Calculated properties

compound; case; method; remark; result
reaction Al(acac)(CH3)2* → Al(CH3)2* + acac* on Ru(10-15); acac: acetylacetonate; RPBE//rev-vdW-DF2; "only an estimate, as no saddle converged; further bonds break past the saddle; the top lies below the separated reactants or products"; "activation energy (Ea) relative to the adsorbed reactant state -0.11 eV; ETS − E(gas-phase reactant) -0.38 eV"
CH3CHOH(a) → CH2CHOH(a) + H(a) on the Mo(110) facet; -; rev-vdW-DF2; this method missed its lab check; activation energy (Ea) relative to the adsorbed reactant state 0.37 eV